Computed values

compound & space group & functional & result \\
\hline
C$_{8}$H$_{5}$NOS$_{2}$ & Pna2$_{1}$ & r²SCAN+rVV10 & m$_{e}$* 4.10 m_e \\
LaAu$_{2}$O$_{4}$ & C2/c & DFT-r2SCAN & energy separation to the next valence band of the same spin 1.14 eV \\
Na$_{3}$TeCl$_{7}$ & Cm & r²SCAN+rVV10 & hole effective mass m$_{h}$* at 23° to the [10$\bar{1}$] axis 2.5 m_e; hole effective mass along the b axis 8.3 m_e; hole effective mass m$_{h}$* at 3° to the [101] axis 9.0 m_e \\
CaFeSn3 & I4mm & DFT-r2SCAN & average partial charge on calcium by Bader partitioning 1.42 e; average partial charge on iron by Bader partitioning -0.23 e; average partial charge on tin by Bader partitioning -0.39 e \\
ScMoB$_{4}$ & P6/mmm & DFT-r2SCAN & cell volume per atom 9 Å^3/atom \\
Ca2GaGe2 & P4/mbm & DFT-r2SCAN & shear modulus 35.0 GPa; elastic modulus (E) 85.8 GPa; Poisson coefficient 0.23; mass per unit volume 4.36 g cm⁻³; bulk modulus 52.1 GPa; universal anisotropy index A^U 1.5 \\
NaCoZr2F11 & C2/m & r²SCAN+U & magnetic moment 0.0 μ_B/atom \\
ordered Sr$_{2}$Sb$_{0.5}$As$_{0.5}$ & P4/mmm & r²SCAN+rVV10 & bare intraband plasma frequency ħω_p 3.00 eV; energy of the lowest-lying plasmon 1.08 eV; transparency window width above the plasmon energy 0.16 eV; solar absorptance at zero transmittance 71 %; fraction of daylight transmitted by a 10-nm-thick film 72 %; energy width ΔE of the hyperbolic window 0.00 eV \\